Simulation summary

[DFT-r2SCAN] α-AgAlO2, substitutional Te impurity at the Ag site, with 14.3% tellurium: reflectivity at 589 nm = 17.58 %, real refractive index (589 nm) = 2.426, k (589 nm) = 0.188, real refractive index (193 nm) = 1.450, k (193 nm) = 0.879
[N12] Pd2InSb (P-6m2): electronic density of states near the Fermi level (within about 0.4 eV) = 0.494 states/eV per atom
[optB88-vdW] Mo3VSe3Te5 (P3m1, #156), substitutional Al impurity at the Mo site (site 2 of 3), 1 in every 9 substituted (remark: doubtful: it includes the strain energy of another functional's geometry): substitutional energy = 1.52 eV
[DFT-r2SCAN] L12 Pd3Cu, substitutional Co impurity at the Cu site, 1 in every 8 substituted: largest single-site spin moment (m_max) = 2.229 μ_B
[r2SCAN+rVV10] MnAl6 (Cmcm), Au substituting for Al (site 1 of 3), 1 in 24: electronic density of states near the Fermi level (within about 0.4 eV) = 0.390 states/eV per atom
[DFT-HSE06] V4W3Mn (P4/mmm), (110) surface, 4.2 Å film: electron work function = 4.78 eV
[DFT-HSE06] ZrNbN2 (P63mc, #186), neutral H at an interstitial site, 32-atom simulation cell: electronic density of states near the Fermi level (within about 0.4 eV) = 0.279 states/eV per atom
[DFT-r2SCAN] Ir2PbGe (Pmc21, #26): V/N = 18.7 Å^3/atom
[DFT-HSE06] MgTaRh2 (P4/mmm, #123) (remark: doubtful: it includes the strain energy of another functional's geometry): formation energy from the elements = -0.72 eV/atom
[OFR2] PtPd3Te2Se6 (P1, #1) (remark: doubtful: it includes the strain energy of another functional's geometry): formation energy from the elements = -0.37 eV/atom
[DFT-HSE06] HfZrTi2S8, isolated sheet: calculated largest gap near EF = 1.318 eV, calculated HOMO-LUMO gap = 1.318 eV
[DFT-PBEsol] Ga2AlAsTe2S (Cm, #8): bulk modulus = 36 GPa
[DFT-r2SCAN] HfTiMoCu (P4mm), neutral Mo-on-Hf antisite, 32-atom cell: electronic density of states near the Fermi level (within about 0.4 eV) = 0.874 states/eV per atom
[HSE06+D3] HfSSe (Cm, #8), isolated sheet, layer count 2: average nearest-neighbour interatomic distance = 2.572 Å, thickness d from the bottommost to the topmost atom = 9.477 Å, mean interlayer d-spacing = 6.251 Å
[DFT-PBEsol] TaNbW2 (P4/mmm, #123), substitutional Hf impurity at the Ta site, 1 in every 8 substituted: electronic density of states near the Fermi level (within about 0.4 eV) = 0.761 states/eV per atom
[DFT-r2SCAN] Cr3WMo2C6 (P3m1, #156), neutral missing C atom (site 4 of 6), 48-atom simulation cell: mean outward NN displacement Δr around the defect = 0.033 Å, largest displacement magnitude among host-lattice atoms = 0.076 Å
[TPSS] C15 ScIr2, neutral missing Ir atom, 24-atom simulation cell: electronic density of states near the Fermi level (within about 0.4 eV) = 0.806 states/eV per atom
[r2SCAN+SOC] RbIn4I5 (I4/m, #87): formation energy from the elements = -0.85 eV/atom
[DFT-HSE06] SrCu (Pnma, #62), neutral missing Cu atom (site 2 of 2), 32-atom simulation cell: electronic density of states near the Fermi level (within about 0.4 eV) = 0.493 states/eV per atom
[DFT-HSE06] RbAgAu2Se2 (C2/m, #12): formation energy from the elements = -0.54 eV/atom
[DFT-HSE06] Pd2NiGe4 (R-3m, #166), (11-20) surface, film 5.8 angstroms in thickness (remark: doubtful): electronic density of states near the Fermi level (within about 0.2 eV) = 0.281 states/eV per atom
[DFT-r2SCAN] Fe2Rh2Pt5 (Fmmm, #69), (010) surface, film 11.4 angstroms in thickness: electron work function = 5.02 eV
[DFT-r2SCAN] YAgS2 (P3m1, #156): Hill shear modulus = 16.55 GPa, VRH-averaged elastic modulus E = 45.80 GPa, stiffness matrix element C11 = 110.6 GPa, stiffness matrix element C12 = 46.08 GPa, stiffness matrix element C13 = 45.96 GPa, stiffness matrix element C33 = 95.85 GPa
[HISS] NiAu2Zn3 (P4/mmm, #123): V/N = 14.4 Å^3/atom
[MEAM (force field)] CoNi2 (C2/c, #15): lowest q = 0 optical phonon frequency ν_opt (minus sign if imaginary) = 168.7 cm⁻¹
[r2SCAN+SOC] Ir5Al6 (C2/m, #12), substitutional Sn impurity at the Al site (12-fold site), 1 in every 18 substituted: electronic density of states near the Fermi level (within about 0.4 eV) = 0.247 states/eV per atom
[DFT-PBEsol] Ga2PSb (P3m1, #156), (11-20) surface, film 10.2 angstroms in thickness: γ_surf = 0.44 J/m2
[DFT-HSE06] Mg2C (Fm-3m), (111) surface, 9.4 Å film: electron affinity (EA) = 1.99 eV
[DFT-r2SCAN] Hf2MoPt (P4/mmm, #123), neutral antisite Pt on the Hf sublattice, 32-atom cell, μi = μi(pure element): E_f = 0.84 eV
[DFT-PBEsol] Ti3IrRh2 (P4/mmm, #123), substitutional Hf impurity at the Ti site (next to 4 Ir, 4 Rh and 4 Ti), 1 in every 12 substituted: electronic density of states near the Fermi level (within about 0.4 eV) = 1.024 states/eV per atom
[r2SCAN+rVV10] Pb3CdSSe3 (Imm2, #44): electron band mass = 0.42 mₑ
[DFT-r2SCAN] In5GaAs2Sb4 (Cm, #8), substitutional Sn impurity at the In site (site 2 of 5), 1 in every 15 substituted (remark: doubtful): substitutional energy = 0.91 eV